Computed values

crystal	symmetry	functional	result
tetragonal RbSc2NTe2	P4/mmm, tetragonal	r²SCAN+rVV10	net spin moment 0.00 Bohr magnetons per atom
trigonal U2O2Se	P-3m1, trigonal	HSE06	net spin moment 0.00 Bohr magnetons per atom
cubic K2HgTe	Fm-3m, cubic	HSE06	computed electronic band gap 2.38 eV
tetragonal La3O3TeI	P4/nmm, tetragonal	r²SCAN+rVV10	cell volume per atom 23.7 Å³/atom
tetragonal YSc2Ge	I-4, tetragonal	r2SCAN	mass density 4.34 g/cm³; formation energy ΔE_cp relative to the most competing phases 101 meV/atom; atomisation energy per atom 4.55 eV per atom; density of states at the Fermi energy 0.70 per eV per atom
Na2Al2O(BO3)2	P-31c	r2SCAN	net spin moment 0.00 Bohr magnetons per atom
RbNi2P2	Cmcm	r²SCAN+rVV10	net spin moment 0.00 Bohr magnetons per atom
Na3Y3I2Br10	P2/m	PBE	ΔE_f -1.73 eV per atom